RhAsTe [P21/c]
functional: v2-sregTM
calculated bandgap: 0.0 eV

Ti3In intermetallic, thin film exposing the (001) face, ~10 Å slab cut parallel to {10-10} of the hexagonal parent structure, with Tl occupying the outermost In sites
functional: MS1
DOS near E_F (about ±0.2 eV): 0.967 states/eV per atom

Ta2AlO6 (tantalum aluminum oxide) [P4_2/mnm, no. 136], (001) facet, film 17.9 angstroms in thickness
functional: HSE06
E_vac − E_VBM: 5.6 eV

Ge2OF4 [Cc, no. 9]
functional: HSE06
calculated largest energy gap near the Fermi level: 5.133 eV
calculated ε(lowest unoccupied) − ε(highest occupied): 5.133 eV

Mg3La3PdIn2 intermetallic [P-62m, no. 189]
functional: MACE-MPA-0 (machine-learned potential)
bulk modulus B_0: 51 GPa

ThCs2I4Br2 [I4/mmm, no. 139]
functional: r2SCAN
remark: doubtful
m_h* (harmonic average over directions): 1.024 mₑ

Zr4RhGe (zirconium rhodium germanide) [I422, no. 97], (100) facet, film 6.5 angstroms in thickness
functional: HISS+SOC
remark: doubtful: it includes the strain energy of another functional's geometry
γ_surf: 2.1 J/m²

Cu12AlAg3 intermetallic [Immm, no. 71]
functional: EAM (force field)
remark: doubtful: it relaxed to a cell whose proportions differ from the given one's by over 8%
average volume per atom: 13 A^3/atom

ordered In0.2Ga0.8P [R3m, no. 160]
functional: HSE06
average volume per atom: 21 A^3/atom

ordered ScTe0.5Se0.5 [R3m, no. 160], substitutional I impurity at the Te site, 7.69% I-doped
functional: HSE06
DOS near E_F (about ±0.4 eV): 0.376 states/eV per atom

Hf2ZrC2 [R-3m]
functional: vdW-DF-cx
DOS near E_F (about ±0.4 eV): 0.494 states/eV per atom

Sc3Cu [Immm], (010) surface, 7.1 Å film
functional: r2SCAN
WF: 3.5 eV

Ga7NP2As4 [P1], Se substituting for As (site 4 of 4), 1 in 8
functional: HSE06
calculated largest energy gap near the Fermi level: 0.594 eV
calculated ε(lowest unoccupied) − ε(highest occupied): 0.000 eV

Ca2RuRhO6 [C2/m], (110) surface, 8.9 Å film
functional: PBEsol
remark: doubtful
γ_surf: 1.6 J/m²

Nb5Ni intermetallic, thin film exposing the (010) face, film thickness ~13 Å, {110}-oriented with respect to the parent cubic axes, Ta in place of the outermost Nb
functional: PBEsol
WF: 4.7 eV

SrHN [Pnma, no. 62]
functional: HSEsol
calculated bandgap: 3.1 eV

TiPtTe4 (titanium platinum telluride) [P-3m1, no. 164], substitutional Bi impurity at the Pt site, substitution level 1/4
functional: BEEF-vdW
substitutional energy: 1.8 eV

BaInP (barium indium phosphide) [Pnma, no. 62], (100) facet, film 3.8 angstroms in thickness
functional: r2SCAN
average nearest-neighbor distance ⟨d_NN⟩: 2.633 Å
film thickness (nucleus to nucleus): 2.260 Å
separation of the closest pair of atoms: 2.429 Å

TiIr intermetallic [Cmcm, no. 63], (010) facet, film 8.2 angstroms in thickness
functional: PBEsol
WF: 4.5 eV

V3WCr intermetallic [C2/m, no. 12], (001) facet, film 17.5 angstroms in thickness
functional: HSE06
remark: doubtful: it includes the strain energy of another functional's geometry
γ_surf: 3.1 J/m²

V13Mo3 intermetallic [Amm2, no. 38], neutral vacant Mo site (next to 3 Mo and 11 V), periodic cell with 32 atoms
functional: SCAN+rVV10
DOS near E_F (about ±0.4 eV): 1.295 states/eV per atom

CaHg, (110) film, about 10 Å thick, with Zn for the outermost Hg
functional: PBEsol
WF: 3.1 eV

B20 AlPd, substitutional Cu impurity at the Pd site, substitution level 1/16
functional: PBEsol
DOS near E_F (about ±0.4 eV): 0.219 states/eV per atom

Ti4NiZn [P4/mmm]
functional: PET-OMat-S (machine-learned potential)
elastic stiffness constant C44: 85.68 GPa
Voigt-Reuss-Hill Poisson ratio ν_VRH: 0.317
polycrystalline P-wave velocity: 5.681 km s⁻¹
S-wave velocity of the polycrystalline material: 2.942 km s⁻¹
Debye temperature from elastic wave velocities: 393.4 K